First-principles data

bare Rh(111), bis(ethylcyclopentadienyl)ruthenium adsorbed, 0.99 nm² cell
functional: transition-state theory on optB88-vdW//r2SCAN+rVV10
remark: not checked against measurements; crowded by its periodic images; its electronic state is in doubt; r2SCAN+rVV10's magnetism here may be an artefact; the adsorbed molecule has a nearly broken bond
Arrhenius activation energy of molecular desorption (250 °C): 2.32 eV
log10 of the rate constant of molecular desorption in s⁻¹ (150 °C): -9.2
log10 of the rate constant of molecular desorption in s⁻¹ (250 °C): -3.9
log10 of the rate constant of molecular desorption in s⁻¹ (350 °C): -0.3
log10 of the rate constant of molecular desorption in s⁻¹ (450 °C): 2.2

Cu2O(100) with 5.6 bridging OH per nm² (a model of copper's native oxide), carrying the product of Mo(cht)(CO)3 → Mo(cht)(CO)2* + CO, H2 adsorbed, 1.43 nm² cell
functional: transition-state theory on rev-vdW-DF2//r2SCAN+rVV10
remark: not checked against measurements; the reference surface relaxed to a lower form
Arrhenius activation energy of molecular desorption (250 °C): 0.00 eV
log10 of the rate constant of molecular desorption in s⁻¹ (150 °C): 12.6
log10 of the rate constant of molecular desorption in s⁻¹ (250 °C): 12.6
log10 of the rate constant of molecular desorption in s⁻¹ (350 °C): 12.6
log10 of the rate constant of molecular desorption in s⁻¹ (450 °C): 12.6

bare W(110), WF6 adsorbed on a full inhibitor layer of butanethiol (bound by BuSH → C4H9S* + ½ H2; 6.1 per nm²), less one molecule per cell,, 1.48 nm² cell
functional: transition-state theory on optB88-vdW//r2SCAN+rVV10
remark: not checked against measurements; the inhibitors move aside, over an unknown barrier; the reference layer relaxed to a lower form; with estimated vibrations
Arrhenius activation energy of molecular desorption (400 °C): 1.68 eV
log10 of the rate constant of molecular desorption in s⁻¹ (250 °C): 1.5
log10 of the rate constant of molecular desorption in s⁻¹ (400 °C): 5.1
log10 of the rate constant of molecular desorption in s⁻¹ (550 °C): 7.4

bare Ru(0001) slab, bis(ethylcyclopentadienyl)ruthenium adsorbed on a full inhibitor layer of phenylphosphonic acid (bound by PhPO3H2 → PC6H6O3* + ½ H2; 1.9 per nm²), 1.57 nm² cell
functional: transition-state theory on rev-vdW-DF2//r2SCAN+rVV10
remark: not checked against measurements; with estimated vibrations
Arrhenius activation energy of molecular desorption (250 °C): 0.92 eV
log10 of the rate constant of molecular desorption in s⁻¹ (150 °C): 7.2
log10 of the rate constant of molecular desorption in s⁻¹ (250 °C): 9.4
log10 of the rate constant of molecular desorption in s⁻¹ (350 °C): 10.8

wurtzite CoO(0001) with 5.7 bridging OH per nm² (a model of cobalt's native oxide), ethanol adsorbed, 1.40 nm² cell
functional: transition-state theory on HSE06-D3(BJ)//r2SCAN+rVV10
remark: not checked against measurements; includes a rearrangement of the surface
Arrhenius activation energy of molecular desorption (250 °C): 1.06 eV
log10 of the rate constant of molecular desorption in s⁻¹ (150 °C): 4.0
log10 of the rate constant of molecular desorption in s⁻¹ (250 °C): 6.4
log10 of the rate constant of molecular desorption in s⁻¹ (350 °C): 8.1
log10 of the rate constant of molecular desorption in s⁻¹ (450 °C): 9.2

OH-terminated amorphous SiO₂ (4.1 OH nm⁻²), tetrakis(dimethylamido)hafnium adsorbed on a full inhibitor layer of octylphosphonic acid (bound by OctPO3H2 + OH* → PC8H18O3* + H2O; 4.1 per nm²), less one molecule per cell,, 1.45 nm² cell
functional: transition-state theory on r2SCAN+rVV10
remark: not checked against measurements; one patch of a glass that a learned potential made; the reference layer relaxed to a lower form; the slab has a lower form; with estimated vibrations
Arrhenius activation energy of molecular desorption (250 °C): 0.74 eV
log10 of the prefactor of molecular desorption in s⁻¹ (250 °C): 19.1
log10 of the rate constant of molecular desorption in s⁻¹ (150 °C): 10.3
log10 of the rate constant of molecular desorption in s⁻¹ (250 °C): 12.0

aminated m-HfO₂(001) (3.8 μ-NH₂ and 3.8 μ-OH per nm²), tetrakis(dimethylamido)hafnium adsorbed, 1.06 nm² cell
functional: transition-state theory on ωB97M-V//r2SCAN+rVV10
remark: not checked against measurements; crowded by its periodic images; the slab has a lower form
Arrhenius activation energy of molecular desorption (250 °C): 1.72 eV
log10 of the rate constant of molecular desorption in s⁻¹ (150 °C): 3.4
log10 of the rate constant of molecular desorption in s⁻¹ (250 °C): 7.3
log10 of the rate constant of molecular desorption in s⁻¹ (350 °C): 10.0
log10 of the rate constant of molecular desorption in s⁻¹ (450 °C): 11.9

bare Cu(100) slab, MoCl5 adsorbed on a full inhibitor layer of (dimethylamino)trimethylsilane (bound by SiMe3(NMe2) → SiC5H14N* + ½ H2; 2.0 per nm²), 1.01 nm² cell
functional: transition-state theory on optB88-vdW//r2SCAN+rVV10
remark: not checked against measurements; the adsorbed precursor is ionized, so this holds only at about one per cell; with estimated vibrations
Arrhenius activation energy of molecular desorption (400 °C): 1.54 eV
log10 of the rate constant of molecular desorption in s⁻¹ (250 °C): 1.9
log10 of the rate constant of molecular desorption in s⁻¹ (400 °C): 5.3
log10 of the rate constant of molecular desorption in s⁻¹ (550 °C): 7.4